DFT results

r2SCAN run on Zr2GeSi3O12 in P2 finished: D_calc = 3.285 g/cc, average nearest-neighbor distance ⟨dNN⟩ = 1.678 Å, lattice parameter a = 5.593 Å, b lattice parameter = 5.590 Å, unit cell dimension c = 8.707 Å, cell angle beta (conventional cell) = 99.37 °
PBEsol run on SiGe3N4O2 in P1 finished: D_calc = 4.153 g/cc, average nearest-neighbor distance ⟨dNN⟩ = 1.735 Å, lattice parameter a = 5.058 Å, b lattice parameter = 5.431 Å, unit cell dimension c = 5.437 Å, mean interatomic distance between germanium and its 4 nearest neighbouring atoms = 1.814 Å
PBE run on HfSnO4 (hafnium tin oxide) in P2/c finished: D_calc = 6.988 g/cc, average nearest-neighbor distance ⟨dNN⟩ = 2.070 Å, lattice parameter a = 5.694 Å, b lattice parameter = 5.692 Å, unit cell dimension c = 6.032 Å, cell angle beta (conventional cell) = 118.6 °
r2SCAN+D3(BJ) run on Nb2W2S3Se4Te in Cm finished: D_calc = 7.217 g/cc, average nearest-neighbor distance ⟨dNN⟩ = 2.483 Å, lattice parameter a = 26.27 Å, b lattice parameter = 3.366 Å, unit cell dimension c = 5.829 Å, cell angle beta (conventional cell) = 102.7 °